cubic Laves phase HfZn2 by PET-OMat-S (machine-learned potential) => formation enthalpy -0.22 eV/atom
AlAs by PBEsol => formation enthalpy -0.43 eV/atom [experiment: formation enthalpy = -28 kcal/mol]
tetragonal SrS2 (I4/mmm) by optB88-vdW (remark: doubtful: it includes the strain energy of another functional's geometry) => formation enthalpy -1.55 eV/atom
GeSb2Se4, sheet by SevenNet-0 (machine-learned potential) (remark: doubtful: it includes the strain energy of another functional's geometry) => formation enthalpy -0.25 eV/atom
orthorhombic HgZnSeTe (Pmm2) by PBE+D3(BJ) (remark: doubtful: it includes the strain energy of another functional's geometry) => formation enthalpy -0.29 eV/atom
monoclinic Si6GeCSn4 (Pc), periodic 2/2 multilayer by PBEsol => formation enthalpy 0.20 eV/atom
monoclinic HfCl4 (P2/c) by r2SCAN (remark: doubtful: it includes the strain energy of another functional's geometry) => formation enthalpy -2.11 eV/atom [experiment: formation enthalpy = -237 kcal/mol, or -2.06 eV/atom (298 K)]
Heusler Co2MnSb (Fm-3m) by PBE => formation enthalpy -0.09 eV/atom
LuTlPI, 2D sheet by PET-MAD-S 1.6 (machine-learned potential) (remark: doubtful: it includes the strain energy of another functional's geometry) => formation enthalpy -1.13 eV/atom
tetragonal CuAgIn5Sn (P4mm), periodic 1/1 multilayer by PET-MAD-S 1.6 (machine-learned potential) => formation enthalpy 0.05 eV/atom
MoSTe, 2D sheet by LDA => formation enthalpy -0.56 eV/atom
monoclinic TiTaMo2 (C2/m) by LDA (remark: doubtful: it includes the strain energy of another functional's geometry) => formation enthalpy -0.07 eV/atom
monoclinic Fe2NiPtB4 (Pm), periodic 1/1 multilayer by SCAN (remark: doubtful: it includes the strain energy of another functional's geometry) => formation enthalpy -0.17 eV/atom
orthorhombic Sr2Ca2As2O (Cmm2), periodic 2/2 multilayer by PBEsol => formation enthalpy -1.69 eV/atom
cubic Pd2AgSn (Fm-3m) by PBEsol => formation enthalpy -0.41 eV/atom
LaYRh2As2 (Pmm2), 2 + 2 superlattice by r2SCAN => formation enthalpy -1.26 eV/atom
MgZnCd2Se4 (Pm), 1 + 1 superlattice by PBE+D3 (remark: doubtful: it includes the strain energy of another functional's geometry) => formation enthalpy -0.78 eV/atom
WVO4 (Pnc2) by PBEsol (remark: doubtful) => formation enthalpy -2.21 eV/atom
tetragonal Sr6SnGeO2 (P4/mmm), periodic 1/1 multilayer by PBE (remark: doubtful: it includes the strain energy of another functional's geometry) => formation enthalpy -1.43 eV/atom
hexagonal Ba3PBi (P6_3/mmc) by PBE => formation enthalpy -0.86 eV/atom
tetragonal MgZnCd2Te4 (P-4m2), periodic 2/2 multilayer by PBE (remark: doubtful: it includes the strain energy of another functional's geometry) => formation enthalpy -0.54 eV/atom
tetragonal GeSnSSe (P4/mmm) by LDA => formation enthalpy -0.32 eV/atom
Na2Mg2SbAs (Pmma), 1 + 1 superlattice by PET-MAD-S 1.6 (machine-learned potential) => formation enthalpy -0.72 eV/atom
orthorhombic HfTiZr2N4 (Pmm2), periodic 1/1 multilayer by PBE => formation enthalpy -1.73 eV/atom
orthorhombic Hf2WMoSi4 (Pmm2) by PET-MAD-S 1.6 (machine-learned potential) => formation enthalpy -0.26 eV/atom
ZrTe2, 2D sheet by SevenNet-l3i5 (machine-learned potential) (remark: doubtful: it includes the strain energy of another functional's geometry) => formation enthalpy -0.87 eV/atom
orthorhombic Nb2AsP (Pmn2_1), periodic 2/2 multilayer by PBE (remark: doubtful: it includes the strain energy of another functional's geometry) => formation enthalpy -0.82 eV/atom
orthorhombic Hf2Zr2H7O (Cmm2), periodic 1/1 multilayer by PBE => formation enthalpy -0.85 eV/atom
PtNiSe2, 2D sheet by optB88-vdW (remark: doubtful: it includes the strain energy of another functional's geometry) => formation enthalpy -0.01 eV/atom
rhombohedral MgSnO3 (R3m) by PBEsol => formation enthalpy -2.02 eV/atom
monoclinic Ir4NiCu3 (P2) by MACE-MPA-0 (machine-learned potential) => formation enthalpy 0.10 eV/atom
tetragonal Cu3TeSe (P4mm), periodic 1/1 multilayer by r2SCAN (remark: doubtful: it includes the strain energy of another functional's geometry) => formation enthalpy -0.11 eV/atom